First-principles data

the reaction CH3N(CH2)CH3* → CH3N(CH)CH3* + H* on Al/Ru-terminated RuAl(110)
functional: RPBE//rev-vdW-DF2
intrinsic activation energy of the surface step, from the adsorbed reactant: 0.25 eV

breakdown of Rh(CH$_2$CHCH$_2$)(CO)$_2$* into Rh(CO)$_2$* and CH$_2$CHCH$_2$* on an Rh(211) surface carrying a preadsorbed H layer of 11.2 atoms per nm², surface cell area 1.07 nm²
functional: rev-vdW-DF2
remark: this method missed its lab check on clean surfaces' barriers
intrinsic activation energy of the surface step, from the adsorbed reactant: 0.43 eV
transition-state energy relative to the gas-phase reactant: -2.91 eV

Ir(CH$_2$CHCH$_2$)$_3$* dissociation to Ir(CH$_2$CHCH$_2$)$_2$(CH$_2$CCH$_2$)* + H* on NH/Ir(111) with 5.6 NH species/nm², surface cell area 1.61 nm²
functional: optB88-vdW//rev-vdW-DF2
remark: the same calculation in rev-vdW-DF2 missed its lab check on clean surfaces' barriers; the layer has a lower arrangement that the search missed; the search may have missed a lower arrangement of the layer
intrinsic activation energy of the surface step, from the adsorbed reactant: 1.00 eV

N$_2$H$_4$* dissociation to 2 NH$_2$* on Ru(0001) pre-covered with 5.9 O atoms/nm², surface cell area 1.02 nm²
functional: optB88-vdW//rev-vdW-DF2
remark: the same calculation in rev-vdW-DF2 missed its lab check on clean surfaces' barriers
intrinsic activation energy of the surface step, from the adsorbed reactant: 0.36 eV
E$_a$ of the reverse step, with the products adsorbed apart as the reference: 1.40 eV
transition-state energy relative to that on the clean surface, both referenced to the gas phase: -0.04 eV

reaction MoCp(CO)2(NO)* → Mo(cyclo[CCHCHCHCH])(CO)2(NO)* + H* on Mo(110) precovered with 6.8 O per nm², surface cell area 1.75 nm²
functional: RPBE//rev-vdW-DF2
remark: an adsorbed state may be short-lived; the barrier may be too high, as the path starts above the reactants' lowest state
intrinsic activation energy of the surface step, from the adsorbed reactant: 1.89 eV